transition-state theory on PBEsol run on single Ni atom adsorbed at a close-packed step of Ta(110) (remark: the same calculation in r2SCAN+rVV10 missed its lab check on barriers; the prefactor is assumed, and may be tenfold off) finished: exchange rate per path for step descent at 25 °C = 0.051 s⁻¹, exchange rate per path for step descent at 100 °C = 27 s⁻¹, exchange rate per path for step descent at 250 °C = 34000 s⁻¹, exchange rate per path for step descent at 400 °C = 1.8e+06 s⁻¹
transition-state theory on RPBE with r²SCAN+rVV10's prefactor run on single Pt atom adsorbed at the B step edge (triangular microfacet) of Ir(111) (remark: the same calculation in r2SCAN+rVV10 missed its lab check on barriers; the prefactor is assumed, and may be tenfold off) finished: exchange rate per path for step descent at 25 °C = 3.1e-06 s⁻¹, exchange rate per path for step descent at 100 °C = 0.011 s⁻¹, exchange rate per path for step descent at 250 °C = 130 s⁻¹, exchange rate per path for step descent at 400 °C = 23000 s⁻¹
transition-state theory on RPBE with PBEsol's prefactor run on single Cu atom adsorbed at a close-packed step of V(110) (remark: the same calculation in r2SCAN+rVV10 missed its lab check on barriers; the program warned about an electronic state; the prefactor is assumed, and may be tenfold off) finished: exchange rate per path for step descent at 25 °C = 18000 s⁻¹, exchange rate per path for step descent at 100 °C = 720000 s⁻¹, exchange rate per path for step descent at 250 °C = 4.7e+07 s⁻¹, exchange rate per path for step descent at 400 °C = 4.8e+08 s⁻¹
transition-state theory on RPBE with PBEsol's prefactor run on single W atom adsorbed at the B step edge (triangular microfacet) of Ru(0001) (remark: the same calculation in r2SCAN+rVV10 missed its lab check on barriers; the adatom is metastable, as it's lower once it enters or rearranges the surface; the prefactor is assumed, and may be tenfold off) finished: exchange rate per path for step descent at 25 °C = 44000 s⁻¹, exchange rate per path for step descent at 100 °C = 1.6e+06 s⁻¹, exchange rate per path for step descent at 250 °C = 9.3e+07 s⁻¹, exchange rate per path for step descent at 400 °C = 8.9e+08 s⁻¹
transition-state theory on RPBE with r²SCAN+rVV10's prefactor run on single Al adatom at an A-type step on Al(111) with Zn in every other edge site (remark: the same calculation in r2SCAN+rVV10 missed its lab check on barriers; the adatom is metastable, as it's lower once it enters or rearranges the surface; the added element's arrangement is assumed; the prefactor is assumed, and may be tenfold off; only a scale, as the barrier is under 3 kT) finished: exchange rate per path for step descent at 25 °C = 3e+12 s⁻¹, exchange rate per path for step descent at 100 °C = 3e+12 s⁻¹, exchange rate per path for step descent at 250 °C = 2.9e+12 s⁻¹, exchange rate per path for step descent at 400 °C = 2.9e+12 s⁻¹
transition-state theory on r²SCAN+rVV10 with PBEsol's prefactor run on single Sn atom adsorbed at a close-packed step of Nb(110) (remark: this method missed its lab check on barriers; the program warned about an electronic state; the slab's magnetism may be an artefact; the prefactor is assumed, and may be tenfold off) finished: exchange rate per path for step descent at 25 °C = 730000 s⁻¹, exchange rate per path for step descent at 100 °C = 1.3e+07 s⁻¹, exchange rate per path for step descent at 250 °C = 3.7e+08 s⁻¹, exchange rate per path for step descent at 400 °C = 2.3e+09 s⁻¹
transition-state theory on RPBE with PBEsol's prefactor run on single aluminum adatom at an A-type step, with its square microfacet, on Pd(111) (remark: the same calculation in r2SCAN+rVV10 missed its lab check on barriers; the adatom is metastable, as it's lower once it enters or rearranges the surface; the slab's magnetism may be an artefact; the prefactor is assumed, and may be tenfold off; only a scale, as the barrier is under 3 kT) finished: exchange rate per path for step descent at 25 °C = 5.4e+11 s⁻¹, exchange rate per path for step descent at 100 °C = 8.1e+11 s⁻¹, exchange rate per path for step descent at 250 °C = 1.3e+12 s⁻¹, exchange rate per path for step descent at 400 °C = 1.7e+12 s⁻¹
transition-state theory on r²SCAN+rVV10 run on a single Mg adatom at a B step (with a triangular microfacet) of Zn(0001) (remark: this method missed its lab check on barriers; the prefactor is assumed, and may be tenfold off; only a scale, as the barrier is under 3 kT) finished: exchange rate per path for step descent at 25 °C = 4.9e+11 s⁻¹, exchange rate per path for step descent at 100 °C = 6.2e+11 s⁻¹, exchange rate per path for step descent at 250 °C = 8.2e+11 s⁻¹, exchange rate per path for step descent at 400 °C = 9.5e+11 s⁻¹
transition-state theory on RPBE with r²SCAN+rVV10's prefactor run on single aluminum adatom at an A-type step, with its square microfacet, on Ag(111) (remark: the same calculation in r2SCAN+rVV10 missed its lab check on barriers; the adatom is metastable, as it's lower once it enters or rearranges the surface; the prefactor is assumed, and may be tenfold off; only a scale, as the barrier is under 3 kT) finished: exchange rate per path for step descent at 25 °C = 2.7e+12 s⁻¹, exchange rate per path for step descent at 100 °C = 2.7e+12 s⁻¹, exchange rate per path for step descent at 250 °C = 2.7e+12 s⁻¹, exchange rate per path for step descent at 400 °C = 2.7e+12 s⁻¹
transition-state theory on RPBE with r²SCAN+rVV10's prefactor run on a single Rh adatom at an A step (with a square microfacet) of Re(0001) (remark: the same calculation in r2SCAN+rVV10 missed its lab check on barriers; the prefactor is assumed, and may be tenfold off) finished: exchange rate per path for step descent at 25 °C = 0.0076 s⁻¹, exchange rate per path for step descent at 100 °C = 6.6 s⁻¹, exchange rate per path for step descent at 250 °C = 15000 s⁻¹, exchange rate per path for step descent at 400 °C = 1.1e+06 s⁻¹
transition-state theory on r²SCAN+rVV10 run on single Sn atom adsorbed at a close-packed step of Pt(100) (remark: this method missed its lab check on barriers; the program warned about an electronic state; the prefactor is assumed, and may be tenfold off) finished: exchange rate per path for step descent at 25 °C = 3.2e-05 s⁻¹, exchange rate per path for step descent at 100 °C = 0.080 s⁻¹, exchange rate per path for step descent at 250 °C = 600 s⁻¹, exchange rate per path for step descent at 400 °C = 84000 s⁻¹
transition-state theory on RPBE with r²SCAN+rVV10's prefactor run on a single In adatom at a B step (with a triangular microfacet) of Au(111) (remark: the same calculation in r2SCAN+rVV10 missed its lab check on barriers; the prefactor is assumed, and may be tenfold off) finished: exchange rate per path for step descent at 25 °C = 2e+08 s⁻¹, exchange rate per path for step descent at 100 °C = 1.1e+09 s⁻¹, exchange rate per path for step descent at 250 °C = 8.2e+09 s⁻¹, exchange rate per path for step descent at 400 °C = 2.5e+10 s⁻¹
transition-state theory on RPBE run on single tin adatom at an A-type step, with its square microfacet, on Ni(111) (remark: the same calculation in r2SCAN+rVV10 missed its lab check on barriers; the prefactor is assumed, and may be tenfold off) finished: exchange rate per path for step descent at 25 °C = 2500 s⁻¹, exchange rate per path for step descent at 100 °C = 140000 s⁻¹, exchange rate per path for step descent at 250 °C = 1.3e+07 s⁻¹, exchange rate per path for step descent at 400 °C = 1.7e+08 s⁻¹
transition-state theory on RPBE with r²SCAN+rVV10's prefactor run on a single Nb adatom at a close-packed step of Cu(100) (remark: the same calculation in r2SCAN+rVV10 missed its lab check on barriers; the adatom is metastable, as it's lower once it enters or rearranges the surface; functionals disagree on its spin; the prefactor is assumed, and may be tenfold off) finished: exchange rate per path for step descent at 25 °C = 3.7e+07 s⁻¹, exchange rate per path for step descent at 100 °C = 3.6e+08 s⁻¹, exchange rate per path for step descent at 250 °C = 4.8e+09 s⁻¹, exchange rate per path for step descent at 400 °C = 2e+10 s⁻¹
transition-state theory on r²SCAN+rVV10 with PBEsol's prefactor run on single Zn atom adsorbed at a close-packed step of Rh(100) (remark: this method missed its lab check on barriers; the program warned about an electronic state; the slab's magnetism may be an artefact; the prefactor is assumed, and may be tenfold off) finished: exchange rate per path for step descent at 25 °C = 8.4e-11 s⁻¹, exchange rate per path for step descent at 100 °C = 3e-06 s⁻¹, exchange rate per path for step descent at 250 °C = 0.48 s⁻¹, exchange rate per path for step descent at 400 °C = 370 s⁻¹